one O2 molecule on free-standing graphene with a divacancy by RPBE-D3(0) on r2SCAN+rVV10 geometries (remark: r2SCAN+rVV10 missed its lab check on the few such cases measured; bonds of the sheet break open; one such state, which may not be the lowest) -> reaction energy for dissociative chemisorption from the gas phase -6.98 eV